Calculated properties

Q: What does r2SCAN+rVV10 give for an M-phase (P21/c) HfO₂ (010) film with 6 layers of metal ions and vacuum on both sides (NH₃ uptake: 1 per 26 Å² per face) (remark: not checked against measurements)?
A: The mean surface M–(μ_2-OH) distance is 2.15 Å and the mean Bader charge q_B of surface OH species shared by 2 metal centres is -0.69 e.

Q: What does r2SCAN+rVV10 give for a freestanding (111)-oriented nonpolar Pbcn Hf₀.₅Zr₀.₅O₂ thin film with a thickness of 5 cation layers (indexed with a = 4.9 Å, b = 5.7 Å, c = 5.2 Å, alternating Hf/Zr layers, coverage of 4 H₂O per 48 Å² surface cell on each side) (remark: not checked against measurements; some molecules are loosely bound and turn easily; sensitive to the arrangement of H)?
A: The mean bond length of OH with 2 nearest-neighbour cations at the face of higher vacuum energy is 2.16 Å, the mean Bader charge on OH coordinated to 2 cations on the higher-vacuum-level side is -0.70 e, the mean Bader charge of H2O bound to no cations (at the face with the higher vacuum level) is -0.01 e, the mean d(cation–H₂O) for H₂O bonded to 1 cation on the face with higher E_vac is 2.31 Å and the average partial charge (Bader) on H₂O attached to 1 cation on the face where the vacuum level is higher is 0.01 e.